DFT results

With DFT (PBE), we obtain for a nanosheet of Sb2Se2Te a hole conductivity effective mass (directional harmonic mean) of 0.747 m₀.
With mBJ, we obtain for PbCu2O2 (I41/amd) (remark: doubtful) a hole conductivity effective mass (directional harmonic mean) of 1.930 m₀.